First-principles data

crystal & functional & remark & contribution of open sheets to the total Fermi surface area [%] & contribution of closed hole sheets to the total Fermi surface area [%] \\
\hline
alpha-WB & DFT-r2SCAN & not checked against measurements & 98 & 1 \\